First-principles data

compound	symmetry	system	functional	density of states N(E) averaged over approximately E<sub>F</sub> ± 0.4 eV [states/eV per atom]	DOS spin polarization near E<sub>F</sub> [%]	M<sub>tot</sub> per cell [μB]	largest atomic spin magnetic moment [μB]
Sr2Ir2O7	Fd-3m	neutral Ir vacancy, 44-atom cell	PBEsol	0.708	10.95	4.066	0.415